Formula & Space group & Theory & Remark & Result \\
\hline
Ge$_2$Rh$_2$U & P4/nmm, #129 & DFT-PBEsol & not the ground state & mean density of states in a window of roughly ±0.2 eV centred on E$_F$ 1.917 states/eV per atom; spin polarization near the Fermi level 64.50 %; largest local magnetic moment (spin contribution) 1.867 μB \\
AlAs$_4$In$_6$Sb$_3$ & Cm, #8 & DFT-r2SCAN & - & a-axis lattice constant 7.653 Å; cell parameter along the b axis 4.414 Å; lattice parameter c 25.43 Å \\